First-principles data

HSE06 + transition-state theory with a kT/h prefactor run on SiO2 on Si0.5Ge0.5(001) coherently strained to Si, Si dangling bond (backed by two Si and one Ge, a centre of the Pb family) near the interface, 0.9 Å into the Si0.5Ge0.5 from interface 1, total charge 0, reaction: Si-Cl + H2O → Si-OH + HCl (remark: one path at one site in one model; not checked against measurements) finished: decadic logarithm of the forward rate constant in 1/s, corrected for zero-point energy, at 125 °C = 5.1, decadic logarithm of the forward rate constant in 1/s, corrected for zero-point energy, at 400 °C = 8.5, zero-point-corrected log10 of the reverse reaction rate in s⁻¹ at 125 °C = 9.5, zero-point-corrected log10 of the reverse reaction rate in s⁻¹ at 400 °C = 11.1
HSE06 + transition-state theory with a kT/h prefactor run on a Si dangling bond (backed by three C) near the interface of SiO2 on 4H-SiC(11-20), 0.8 Å into the 4H-SiC from interface 1, total charge 0, reaction: Si-H + H′2 → Si-H′ + HH′ (remark: one path at one site in one model; an end point may not be fully relaxed; this method missed its lab check) finished: decadic logarithm of the forward rate constant in 1/s, corrected for zero-point energy, at 125 °C = -20.3, decadic logarithm of the forward rate constant in 1/s, corrected for zero-point energy, at 400 °C = -6.5